Computed values

| compound | symmetry | system | theory | remark | result |
|---|---|---|---|---|---|
| isolated neutral Li–Tl diatomic system | - | lowest electronic state found, classical scattering, repulsive part of the potential, vs. center-of-mass energy | scalar-relativistic MP2 | not checked against measurements | momentum-transfer cross section (at 100 eV) 2.43 Å²; momentum-transfer cross section (at 300 eV) 1.28 Å²; momentum-transfer cross section (at 1000 eV) 0.565 Å² |
| magnesium oxide (MgO) | - | F substituting for O (F_O), lowest formation energy configuration for each q | r2SCAN | not checked against measurements | isotropic principal value of the elastic dipole (positive if it expands the crystal) (charge +1, Fermi level at the valence band top) 2.1 eV |
| AlSb | F-43m | H on Sb's site | r2SCAN+rVV10 | - | unpaired electrons (charge +2) 0.0; unpaired electrons (charge 0) 0.0; unpaired electrons (charge -1) 1; unpaired electrons (charge -2) 0.0; local moment on the H atom (charge -1, in its PAW sphere) 0.00 μB |
| amorphous phase of In-Ga-Zn-O with 2:2:1 cation stoichiometry | - | In atom (bonded to 6 O; to 5 O without the defect; 3.72 Å from the defect) at interstitial H (charge -1; as H on metal; nearest metals In at 1.7 Å, Ga at 2.5 Å, Ga at 2.6 Å, Ga at 3.3 Å and Ga at 3.3 Å) | r2SCAN | not checked against measurements; a learned potential made the glass; the structure isn't a minimum in HSE06; usually not the lowest form at this charge; without the cell's charged background, about 0.2 eV higher per unit of positive charge; with the core hole its sign may differ | initial-state In 1s binding-energy shift (relative to its element's mean in the defect-free film) -0.34 eV; initial-state In 1s binding-energy shift (relative to the same atom without the defect) -0.24 eV |
| Cu2O(100) with 5.6 bridging OH per 100 Å² (model for the native oxide on copper) | - | reaction O-H* + Hf(MeCp)2Me(OMe) → O-Hf(MeCp)2(OMe)* + CH4 (Hf(MeCp)2Me(OMe) = methoxo(methyl)bis(methylcyclopentadienyl)hafnium), cell footprint 1.43 nm², gas pressure set to 10 Pa | transition-state theory on HSE06-D3(BJ)//r2SCAN+rVV10 | r2SCAN+rVV10 missed its lab check on sticking probabilities; with estimated vibrations | log10 of the net rate per site in s⁻¹, ignoring competing reactions (150 °C) 1.0; log10 of the net rate per site in s⁻¹, ignoring competing reactions (250 °C) 0.2; log10 of the net rate per site in s⁻¹, ignoring competing reactions (350 °C) -0.4; log10 of the net rate per site in s⁻¹, ignoring competing reactions (450 °C) -0.9 |
| pyridine adsorbed on β-Si3N4(0001) with 6.0 OH and 6.0 NH per nm² | - | coverage 0.67 per nm², intact | ωB97M-V//r2SCAN+rVV10 | not checked against measurements; the surface is metastable, as it has a lower form | adsorption energy (negative if bound) -0.76 eV |
| amorphous InGaZnO4 of low density (5.53 g/cm³) | - | O atom (bonded to 2 In and 2 Zn; 2.70 Å from the defect) at an O vacancy (charge +2; the missing O was bonded to 2 Ga and 3 Zn; nearest metals Zn at 2.1 Å, Ga at 2.2 Å, Zn at 2.4 Å, Zn at 2.4 Å and Ga at 2.8 Å) | HSE06 on r2SCAN geometries | such values missed their lab check; a learned potential made the glass; includes a lasting rearrangement of the glass | quadrupole coupling C_Q of ¹⁷O 4.47 MHz |
| wurtzite AlN | P63mc | Mn on Al's site | DD-RSH-CAM | this method missed its lab check | highest stable charge 2 e; lowest stable charge -1 e |
| tantalum hemicarbide (Ta2C) | P-3m1, No. 164 | vacancy-mediated Ru diffusion, substitutional on the Ta site, paired with V_Ta | optB86b-vdW on r2SCAN geometries | the same calculation in r2SCAN missed its lab check; a structure wasn't relaxed in its final electronic state | activation energy of diffusion at a fixed vacancy concentration 2.40 eV |
| one Re atom on suspended graphene containing a single C vacancy | - | where the adatom comes to rest | r2SCAN+rVV10 | - | Bader charge of Re 1.00 e; Hirshfeld moment of Re 0.77 μB; net spin moment 1 μB; shortest Re-C distance 1.89 Å |
| OH-terminated a-MoO3 (4.1 OH/nm²) as a model for molybdenum native oxide | - | reaction Ru(tmm)(CO)3 → Ru(tmm)(CO)2* + CO (Ru(tmm)(CO)3 = tricarbonyl(trimethylenemethane)ruthenium) at a full inhibitor layer of (dimethylamino)trimethylsilane (bound by SiMe3(NMe2) + H* → SiC3H9* + C2H7N; 2.7 per nm²), simulation cell cross-section 1.46 nm² | optB88-vdW//r2SCAN+rVV10 | not checked against measurements; one patch of a glass that a learned potential made | transition-state energy (relative to the separated reactants) 1.28 eV; activation barrier (from the adsorbed state) 1.97 eV; shift of the transition-state energy by the inhibitor (inhibited less uninhibited surface, each at its best site) 0.38 eV; reaction energy (from the separated reactants to the adsorbed products) 1.02 eV; reaction energy (from the separated reactants to the separated products) 1.29 eV |
| a-Al2SiO5 | - | reaction Si-O + H2O → Si-OH + H-O of one molecule with one Si-O bond, for one representative 1.61 Å Si–O bond, attacked Si coordinated by 4 O, leaving O by 2 Si, Si–O–Si angle 144° | r2SCAN on r2SCAN+rVV10 geometries | not checked against measurements; a learned potential made the glass; other bonds change too; the search is unsure in glasses with a metal | energy of the molecule beside the bond before it reacts (relative to the free gas and the empty glass) -1.21 eV |
| the gas-phase dissociative electron attachment e⁻ + WOF4(NHMe2) → WOF4⁻ + HNMe2 | - | - | B2GP-PLYP-D3(BJ)//ωB97X-D3(BJ) | not checked against measurements | thermochemical threshold energy at 0 K -0.97 eV |
| HF2⁻-induced splitting of the Ga–O bond in a water-solvated gallium silicate cluster (Ga(OH)2(H2O)-OSi(OH)3) | - | pathway with the entering group first bound to the metal, at 1 M etchant with 3 more explicit waters | PBE0-D3(BJ)/SMD//B3LYP-D4 | this method missed its lab check; includes the metal's uptake of water; the metal may hold too few waters; forms with a further bridge, which can be much lower, were left out | Gibbs energy of the reactant complex relative to the separated reactants (25 °C) -23.7 kJ/mol; Gibbs energy of the first transition state relative to the separated reactants (Ga-F forms and H transfer, 25 °C) 3.0 kJ/mol; Gibbs energy of the first intermediate relative to the separated reactants (with the bond whole and a new group other than water on the metal, 25 °C) -41.2 kJ/mol; Gibbs energy of the second transition state relative to the separated reactants (Ga-F forms, 25 °C) -4.2 kJ/mol; Gibbs energy of the second intermediate relative to the separated reactants (with the bond whole and a new group other than water on the metal, 25 °C) -40.4 kJ/mol; Gibbs energy of the third transition state relative to the separated reactants (H transfer, 25 °C) -9.7 kJ/mol |
| amorphous Ga2O3 | - | Ga atom (neighbours O at 1.82, 1.84, 1.86 and 1.91 Å; nearest metal Ga at 2.97 Å; 2.85 Å from the defect) at an O vacancy (charge +2; the missing O was bonded to 3 Ga; nearest metals Ga at 2.6 Å, Ga at 2.8 Å, Ga at 2.8 Å, Ga at 3.0 Å and Ga at 3.2 Å) | HSE06 on r2SCAN geometries | such values missed their lab check; a learned potential made the glass; the sign means little, as η is near 1 | quadrupole coupling C_Q of ⁷¹Ga -20.1 MHz; field-gradient asymmetry η 0.94 |
| 8-formula-unit CaTiO3 perovskite supercell with 1 Al substituted for Ti and 1 F for O | - | stress-free P1 structure, lowest-energy arrangement identified | r2SCAN+rVV10 | not checked against measurements | effective coordination number of Ti 5.9; largest displacement of Ti from its ideal site 0.19 Å; mean bond length of Al 1.905 Å; shortest bond of Al 1.869 Å; effective coordination number of Al 6; largest displacement of Al from its ideal site 0.06 Å |
| Ce-alloyed polar Pca2₁ ZrO2 with Ce on 6.25% of cation sites | - | (111) film with εxx = εyy = +2% in the film plane, one Zr30Ce2O64 SQS supercell, all polar units switched together via the tetragonal phase | r2SCAN+rVV10 | not checked against measurements; the tetragonal structure is distorted | switching barrier 21.8 meV per formula unit; energy of the reversed state relative to the start, with the dopants left in place -2.4 meV per formula unit; spontaneous polarization (half the charge switched along c) 44.8 μC/cm²; spontaneous polarization (normal to the film) 25.5 μC/cm² |
| elementary step MoO(C2H5)Cl2* + * → MoO(C2H4)Cl2* + H* on Mo(110) | - | - | rev-vdW-DF2 | - | C-H distance in the transition state (breaking bond) 1.47 Å; magnitude of the transition state's imaginary frequency (rigid slab) 845 cm-1; net Bader charge on the adsorbate in the transition state -2.30 e; zero-point correction to the forward barrier -0.18 eV |
| In-doped wurtzite AlN (25% of cations replaced), dopants in full columns along [0001] | - | σ = 0, Al36In12N48 cell, uniform +P → layered hexagonal → −P switching | r2SCAN+rVV10 | this method missed its lab check; real films switch at far lower fields | intrinsic coercive field from the path's steepest slope (forward) 39.9 MV/cm; intrinsic coercive field from the path's steepest slope (backward) 39.9 MV/cm |
| otherwise H-covered Ge(001)-2×1 | - | reaction SnH4(g) → SnH3* + H* (dissociative adsorption) at the two atoms of one dimer (bare Ge and bare Ge), 2.56 nm² cell | HSE06-D3(BJ)//r2SCAN+rVV10 with a ωB97M-V cluster correction | r2SCAN+rVV10 missed its lab check on barriers | activation barrier (from the adsorbed state) 0.37 eV; transition-state energy (relative to the separated reactants) -0.27 eV; reverse barrier 1.90 eV; overall barrier (largest rise from any state to a later one) 0.37 eV |
| bare TiN(100) surface relative to an amorphous Si3N4 surface with NH2 and NH densities of 4.3 and 4.3 nm⁻² | - | initial uptake of (1-ethyl-1,4-cyclohexadiene)(ethylbenzene)ruthenium after the inhibitor 3-hexyne (100 Pa; a layer with a one-molecule gap in each cell wherever it stays), precursor supplied at 10 Pa | transition-state theory on r2SCAN+rVV10 (no better than guessing on published processes) | this method missed its lab check on sticking probabilities; first steps on ideal surfaces, not a film's selectivity; one patch of a glass that a learned potential made; the slab has a lower form; this approach missed its lab check on selectivity; uptake on Si3N4 is rough; uptake on TiN(100) is rough | log10 of the uptake rate on TiN(100) over that on Si3N4 (250 °C) -2.6; log10 of the uptake rate on TiN(100) over that on Si3N4 (350 °C) -2.7 |
| the reaction N(CH3)2* → CH3NCH2* + H* on Ni-terminated δ-Ni2Si(100) (axes b < a < c) | - | - | rev-vdW-DF2 | this method missed its lab check | activation barrier from the adsorbed reactant 0.81 eV |
| gas-phase dissociation SnCl2(PMe3)⁻ → SnCl(PMe3) + Cl⁻ | - | - | ωB97M-V//ωB97X-D3(BJ) | not checked against measurements | dissociation energy at 0 K 1.23 eV |
| a free-standing (111) film of 8 cation layers cut from polar orthorhombic (Pca21) ZrO2 | - | polar axis c, with 4 H2O taken up on each face and 1 × (H⁺ taken off on the positive face and H⁺ added on the negative face) per 46 Å² cell | r2SCAN+rVV10 | not checked against measurements | effective coordination number in cation layer 7 (counted from the polarization's positive face) 6.7; effective coordination number in cation layer 8 (counted from the polarization's positive face) 6.7 |